SnZrS4 (space group P2/m) by PET-OMat-S+D3(BJ) (machine-learned potential) → volume per atom 22.3 Å^3/atom
PdNiGe2 (space group Pmm2), (110) surface, 7.3 Å film by LDA (remark: doubtful: it includes the strain energy of another functional's geometry) → surface energy 1.01 J m-2
phase III KNO3, (11-20) face, 11.0 Å thick layer by PBE+D3 → VBM depth below vacuum 5.99 eV
alpha-Sn, (001) face, 19.9 Å layer with hydrogen surface passivation by PBE → film thickness t between the outermost non-hydrogen atom centers 18.14 Å, closest contact distance among atoms other than hydrogen 2.849 Å
HfZr2TiSe8 (space group P2/m) by r2SCAN+rVV10 → computed minimum vertical band gap 0.411 eV
AuBr (space group P42/ncm), sheet, 1 layer by r2SCAN+D3(BJ) → energy of cleavage 0.27 J m-2
CrB-type ScSi, (001) face, 9.1 Å thick layer by PBE → DOS within ~0.2 eV of E_F 0.525 states/eV per atom
Cd3SSe2 (space group Imm2) by r2SCAN → volume per atom 27.7 Å^3/atom
Fe, (111) film, about 7 Å thick, with Co for the outermost Fe by LDA (VWN) → magnetization M 2.23 μB/atom
GeSi2N4 (space group P21/m), neutral N vacancy (site 2 of 4), 28-atom cell by LDA (remark: doubtful) → net spin magnetic moment per cell 0.330 μB, highest spin magnetic moment among all atomic sites 0.021 μB
NiO (space group Fm-3m), (110) surface, 7.4 Å film by optB86b-vdW (remark: not the ground state; doubtful) → work function 4.85 eV; vs observed: NiO (Fm-3m): work function = 6.3 eV (photoemission spectroscopy)
HfTeS2 (space group P21/m), sheet, 2 layers by PBE+D3(BJ) → energy of cleavage 0.54 J m-2
WGeSi (space group Cmcm), (001) face, 11.5 Å thick layer by PBEsol+SOC (remark: doubtful: it includes the strain energy of another functional's geometry) → surface energy 2.17 J m-2
Sn3SSe5 (space group Cm), sheet, 1 layer by LDA (remark: doubtful: it includes the strain energy of another functional's geometry) → formation energy -0.32 eV/atom
PbSnSeTe (space group P4/nmm) by HSE06 → computed minimum vertical band gap 0.287 eV
RuGe2, thin (111)-oriented layer, around 14 angstroms thick, outermost germanium swapped out for silicon by PBEsol → work function 4.85 eV